Crystal & Space group & System & Method & Remark & Result \\
\hline
C4H10Se & P1 & on the lattice of C4H10S & optB88-vdW & - & mean electron effective mass 0.97 m_e \\
Ti4CrMoCo2 & P4/mmm & - & DFT-PBEsol & - & bulk modulus 185 GPa \\
TiAuZn₂ intermetallic & P4/mmm, tetragonal & - & hybrid DFT (HSE06) & - & calculated band gap 0.00 eV \\
CoPdAu₂In intermetallic & P3m1, trigonal & -1% uniaxial strain along [0001] & hybrid DFT (HSE06) & - & calculated band gap 0.00 eV \\
MnCo2Al3 & I4/mmm & - & PET-OMat-S (machine-learned potential) & without LO-TO splitting & highest zone-center phonon frequency 408 cm-1 \\
Zn₂AsN₃ & Cmc2₁, orthorhombic & - & vdW-DF-C09 & - & calculated smallest direct gap 1.805 eV \\
Au₉Li intermetallic & Pmmm, orthorhombic & - & DFT-PBEsol & - & bulk modulus 151 GPa \\
B20 AlPt & - & -1.6% uniaxial strain along [001] & PET-MAD-S 1.6 (machine-learned potential) & - & volume 14.5 Å³/atom \\
Cd₆S₂Se₃Te & Pm, monoclinic & -0.8% uniaxial strain along [001] & DFT (r2SCAN) & - & mean electron effective mass 0.11 m_e \\
Ir₄CoAl₅ intermetallic & P4/mmm, tetragonal & +2.4% biaxial strain in the (001) plane & DFT (r2SCAN) & - & reflectance at 589 nm 49.30 %; refractive index at 589 nm 2.794; extinction coefficient at 589 nm 2.766; refractive index at 193 nm 2.474; extinction coefficient at 193 nm 1.360 \\
Zr₄Ti₂TaBi intermetallic & Amm2, orthorhombic & - & HSE12s & - & density of states within about 0.2 eV of the Fermi level 0.838 states/eV per atom \\
Mn₂FePtPd₂ intermetallic & P4mm, tetragonal & - & DFT (r2SCAN) & not the ground state & density of states within about 0.2 eV of the Fermi level 0.433 states/eV per atom; spin polarisation near the Fermi level -47.54 %; largest spin moment on one atom 4.140 μB \\